First-principles data

formula, system, functional, remark, result
O vacancy with added N near the interface of SiO2 on Si0.75Ge0.25(001) strained to Si, 0.3 Å from interface 1 on the Si0.75Ge0.25 side, HISS, one site in one model; not checked against measurements, binding energy (positive if bound) relative to a free N atom (charge 0 before and after) 5.52 eV; binding energy (positive if bound) relative to a free N atom (Fermi level at mid-gap of Si0.75Ge0.25) 5.83 eV; binding energy (positive if bound) relative to a free N atom (Fermi level at the CBM of Si0.75Ge0.25) 6.42 eV
normal C–C bond with one extra N close to the SiO2/4H-SiC interface on the polar faces (model 4), "1.1 Å deep in 4H-SiC, interface 1, Si-face (0001) 4H-SiC/SiO2", HSE06, one site in one model; the defect moves or rebonds away from this site; not checked against measurements, binding energy (positive if bound) relative to a free N atom (charge +2 before and after) 4.59 eV; binding energy (positive if bound) relative to a free N atom (charge -1 before and after) 5.19 eV; binding energy (positive if bound) relative to a free N atom (Fermi level at the CBM of 4H-SiC) 3.97 eV
regular Si-Si bond with an added N atom near the SiO2/Si(001) interface, 0.2 angstroms inside the SiO2 (amorphous) from interface 2, HISS, one site in one model; not checked against measurements, binding energy (positive if bound) relative to a free N atom (charge 0 before and after) 4.90 eV
an O vacancy with added N near the interface of amorphous HfO2 on amorphous In2O3, 5.4 Å into the amorphous HfO2 from interface 1, r2SCAN, one site in one model; a nearby site is lower; a lower state of another sort isn't counted; a lower structure may be missing; the passivant doesn't stay bonded at the defect; includes a wider rearrangement of the stack; an unsure charge correction; not checked against measurements, binding energy (positive if bound) relative to a free N atom (Fermi level at the VBM of amorphous In2O3) 5.03 eV
V_O–N pair near the amorphous SiO2/β-Ga2O3(-201) heterointerface, "β-Ga2O3, d = 1.0 Å from interface 1", HISS, one site in one model; the passivant doesn't stay bonded at the defect; includes a wider rearrangement of the stack; not checked against measurements, binding energy (positive if bound) relative to a free N atom (Fermi level at the VBM of β-Ga2O3) 8.70 eV
an O vacancy with added N near the interface of orthorhombic HfO2(100) on amorphous SiO2, 0.3 Å into the orthorhombic HfO2 from interface 1, HSE06, one site in one model; the defect moves or rebonds away from this site; includes a wider rearrangement of the stack; not checked against measurements, binding energy (positive if bound) relative to a free N atom (Fermi level at the VBM of orthorhombic HfO2) 8.47 eV
an O vacancy with added N near the interface of GeO2 on Ge(001), 0.4 Å into the amorphous GeO2 from interface 1, HSE06, one site in one model; not checked against measurements, binding energy (positive if bound) relative to a free N atom (charge +1 before and after) 4.50 eV; binding energy (positive if bound) relative to a free N atom (charge 0 before and after) 3.94 eV; binding energy (positive if bound) relative to a free N atom (charge -1 before and after) 4.98 eV; binding energy (positive if bound) relative to a free N atom (Fermi level at the VBM of Ge) 4.07 eV; binding energy (positive if bound) relative to a free N atom (Fermi level at mid-gap of Ge) 4.30 eV; binding energy (positive if bound) relative to a free N atom (Fermi level at the CBM of Ge) 4.64 eV
O vacancy with added N near the Al2O3/In0.5Ga0.5As(110) interface, "0.3 Å from Al2O3/In0.5Ga0.5As interface 1 on the upper (110) face of In0.5Ga0.5As, within the amorphous Al2O3", HSE06, one site in one model; includes a wider rearrangement of the stack; the carrier is trapped on other atoms nearby; not checked against measurements, binding energy (positive if bound) relative to a free N atom (charge +1 before and after) 5.51 eV
O vacancy–N complex near the amorphous Al2O3/bixbyite In2O3(001) interface, "4.7 Å from interface 1, on the bixbyite In2O3 side", HISS, one site in one model; the passivant doesn't stay bonded at the defect; includes a wider rearrangement of the stack; not checked against measurements, binding energy (positive if bound) relative to a free N atom (Fermi level at the VBM of bixbyite In2O3) 5.65 eV
O vacancy with added N near the interface of Al2O3 on GaAs(001) terminated by Ga, "0.1 Å into the amorphous Al2O3 from interface 1, the upper cation-terminated (001) face of GaAs against Al2O3", HSE06, one site in one model; includes a wider rearrangement of the stack; not checked against measurements, binding energy (positive if bound) relative to a free N atom (charge 0 before and after) 4.97 eV
oxygen-vacancy–nitrogen complex near the interface of an amorphous HfO2 film on amorphous InGa3Zn2O8, 5.8 angstroms inside the HfO2 (amorphous) from interface 1, HISS, one site in one model; a lower structure may be missing; includes a wider rearrangement of the stack; not checked against measurements, binding energy (positive if bound) relative to a free N atom (Fermi level at the VBM of amorphous InGa3Zn2O8) 9.98 eV; binding energy (positive if bound) relative to a free N atom (Fermi level at mid-gap of amorphous InGa3Zn2O8) 4.26 eV